Calculated properties

- rhombohedral sodium hexachlorozirconate (Na2ZrCl6) (R-3): r2SCAN+rVV10 density 2.53 g/cm³, energy above competing phases -23 meV/atom, cohesive energy 3.97 eV/atom [experimental value: Na2ZrCl6 (P-3m1): density 2.43 g/cm³ (298 K)]
- orthorhombic BaSr2Pt3 (Cmcm): r2SCAN+rVV10 density 8.87 g/cm³, energy above competing phases 3 meV/atom, cohesive energy 4.93 eV/atom, states at Fermi level 0.28 per eV per atom
- tetragonal Pd4P (P-42_1c): r²SCAN density 10.36 g/cm³, energy above competing phases 6 meV/atom, cohesive energy 4.38 eV/atom, states at Fermi level 0.53 per eV per atom [experimental value: Pd4P (amorphous): density 10.22 g/cm³]
- tetragonal BaGa4 (I4/mmm): GGA-PBE density 5.99 g/cm³, energy above competing phases -118 meV/atom, cohesive energy 2.93 eV/atom, states at Fermi level 0.28 per eV per atom
- trigonal TlHf2AsTe2 (P-3m1): BEEF-vdW density 8.74 g/cm³, states at Fermi level 0.55 per eV per atom
- chalcopyrite copper iron sulfide: r2SCAN+rVV10 density 4.29 g/cm³, cohesive energy 4.33 eV/atom [experimental value: density 4.088 g/cm³ (chalcopyrite, at STP)]
- rhombohedral PaOI2 (R3m): r2SCAN+rVV10 density 7.67 g/cm³, energy above competing phases -63 meV/atom, cohesive energy 5.37 eV/atom
- Mg2PtO4 (Cmmm): r²SCAN density 6.60 g/cm³, energy above competing phases 17 meV/atom, cohesive energy 4.92 eV/atom
- monoclinic ordered Sn0.5Ge0.5Se0.5S0.5 (P2_1/m): r2SCAN+rVV10 density 5.18 g/cm³, cohesive energy 3.69 eV/atom
- tetragonal CaY2SnC (P4/mmm): r²SCAN density 4.87 g/cm³, energy above competing phases 19 meV/atom, cohesive energy 4.93 eV/atom, states at Fermi level 0.09 per eV per atom
- hexagonal lanthanum monosulfide (LaS) (P6_3/mmc): r²SCAN density 5.41 g/cm³, energy above competing phases 193 meV/atom, cohesive energy 5.69 eV/atom, states at Fermi level 0.56 per eV per atom [experimental value: LaS (Fm-3m): density 5.75 g/cm³ (293 K), cohesive energy 281.16 kcal/mol]
- rhombohedral Li3Ba4PdP2 (R3m): r²SCAN density 3.99 g/cm³, energy above competing phases 38 meV/atom, cohesive energy 3.14 eV/atom, states at Fermi level 0.18 per eV per atom
- orthorhombic BaLaGaO4 (P2_12_12_1): r²SCAN density 6.33 g/cm³, energy above competing phases -19 meV/atom, cohesive energy 5.87 eV/atom
- hexagonal KZnSb (P6_3/mmc): r2SCAN+rVV10 density 4.12 g/cm³, energy above competing phases -99 meV/atom, cohesive energy 2.30 eV/atom
- LaRhP (I41md): r²SCAN density 7.35 g/cm³, energy above competing phases -20 meV/atom, cohesive energy 5.65 eV/atom, states at Fermi level 0.49 per eV per atom
- orthorhombic Rh2TlSi (Pmmn): r²SCAN density 10.72 g/cm³, energy above competing phases 55 meV/atom, cohesive energy 4.91 eV/atom, states at Fermi level 0.32 per eV per atom
- cubic potassium hexachlorostannate: r2SCAN+rVV10 density 2.82 g/cm³, energy above competing phases 6 meV/atom, cohesive energy 3.25 eV/atom [experimental value: density 2.71 g/cm³ (cubic)]
- hexagonal Zr3Ti2Si3 (P6_3/mcm): r²SCAN density 5.38 g/cm³, energy above competing phases -3 meV/atom, cohesive energy 5.95 eV/atom, states at Fermi level 0.43 per eV per atom
- monoclinic PdAu5Cd (Cm): r²SCAN density 16.44 g/cm³, energy above competing phases 25 meV/atom, cohesive energy 3.33 eV/atom, states at Fermi level 0.30 per eV per atom
- SmPtGe (Pnma): r²SCAN density 11.48 g/cm³, energy above competing phases 16 meV/atom, states at Fermi level 0.46 per eV per atom
- Pb2SnF6 (Cmcm): r2SCAN+rVV10 density 6.79 g/cm³, cohesive energy 4.17 eV/atom
- L10 CuAu (P4/mmm): GGA-PBE density 14.42 g/cm³, energy above competing phases -20 meV/atom, cohesive energy 3.34 eV/atom, states at Fermi level 0.30 per eV per atom [experimental value: CuAu (tetra-auricupride, P4/mmm): density 15.03 g/cm³]
- orthorhombic strontium uranate: r2SCAN+rVV10 density 7.32 g/cm³, energy above competing phases 33 meV/atom, cohesive energy 6.69 eV/atom
- vacancy-ordered double perovskite Rb2TeCl6 (Fm-3m): r²SCAN density 3.10 g/cm³, energy above competing phases -76 meV/atom, cohesive energy 2.77 eV/atom [experimental value: density 3.15 g/cm³ (K2PtCl6 type, 298 K, pycnometry)]